First-principles data

Formula; Space group; System; Method; Remark; Formation energy from the elements [eV per atom]
ordered Mg0.375Zn0.625O; P3m1; 38% unlike-species pairs, P3m1 ordering; PBEsol+D3(BJ); doubtful: it includes the strain energy of another functional's geometry; -1.92
ordered Mg0.75Zn0.25SiAs2; P1; -; MACE-MPA-0+D3(BJ) (machine-learned potential); -; -0.24
NiGa2S2Se2; C2; -; GGA-PBEsol; -; -0.45
ordered GaSe0.875S0.125; P3m1; -; LDA; -; -0.59